DFT results

Crystal	Space group	Theory	Remark	Energy of mixing ΔE_mix (reference states: RuFe2Ni3 and RuFe2Co3, both in space group P4/mmm) [meV atom⁻¹]
Co2 Fe2 Ni1 Ru1	I4mm	DFT-PBEsol	doubtful: the cell and its end members may not have kept one structure	-14.42